DFT results

| crystal | space group | system | functional | remark | result | observed |
|---|---|---|---|---|---|---|
| Bi4Si3O12 | I-43d | B substituting for Si, 1 in 6 | r2SCAN | - | substitution energy 4.21 eV | - |
| MoCoGa | F-43m | - | MACE-MPA-0 (machine-learned potential) | - | shear modulus (Hill average) 63.56 GPa; Young's modulus (Hill average) 171.3 GPa; elastic constant C11 281.7 GPa; elastic constant C12 140.0 GPa; elastic constant C44 59.13 GPa; Poisson's ratio (Hill average) 0.347 | - |
| Ca2AgGaN | P21/m | (001) surface, 22.1 Å film | vdW-DF-C09 | - | density of states within about 0.2 eV of the Fermi level 0.322 states/eV per atom | - |
| CaVGe₃ | P6₃/mmc | (11-20) face, t_film = 6.1 Å | HISS | - | work function 4.73 eV | - |
| Mo₂Re₂S₇Se | Pm | Seᵢ× defect, supercell of 24 atoms | HSE06+D3(BJ) | doubtful: the cells may differ in a second way, such as a distortion that only some of them made, so their differences needn't come from the stated change | density of states within about 0.4 eV of the Fermi level 0.222 states/eV per atom | - |
| Ca₃IrSn₃ | C2/m | (001) face, t_film = 14.3 Å | r2SCAN | - | density of states within about 0.2 eV of the Fermi level 0.595 states/eV per atom | - |
| Na4CdAs2 | R-3m | (11-20) surface, 12.8 Å film | HSE06 | - | theoretical band gap 0.88 eV | - |
| ZrMnPt₂ | I4/mmm | (100) face, t_film = 12.0 Å | LDA | - | work function 4.42 eV | - |
| LiLaC₂O₆ | C2/c | Li_La× defect, supercell of 40 atoms | PBEsol | - | net spin moment of the cell 2 μB; largest spin moment on one atom 0.145 μB | - |
| YNiGe₂ | Cmcm | - | r2SCAN | - | density of states within about 0.2 eV of the Fermi level 0.376 states/eV per atom | - |
| AsP | P21/m | sheet, 2 layers | rVV10 | - | cleavage energy 0.38 J/m² | - |
| Sc6Te3SeS2 | C2/m | (010) surface, 17.4 Å film | PBEsol | - | surface energy 1.11 J/m² | - |
| TiCu2Al | Fm-3m | Ta substituting for Ti, 1 in 8 | MACE-MPA-0 (machine-learned potential) | - | substitution energy 0.97 eV | - |
| Ba₄SrTa₄O₁₅ | P-3m1 | - | r2SCAN | doubtful: the cell and its end members may not have kept one structure | energy of mixing from Ba5Ta4O15 and Sr5Ta4O15 in the P-3m1 structure -0.819 meV/atom | - |
| Sc₂S₃ (scandium(III) sulfide) | R-3c | (10-10) face, t_film = 7.4 Å | PBEsol | - | theoretical band gap 1.67 eV | bulk Sc2S3 (Fddd): band gap = 2.78 eV |
| PdSe | R3m | (11-20) surface, 5.3 Å film | r2SCAN | - | density of states within about 0.2 eV of the Fermi level 0.590 states/eV per atom | - |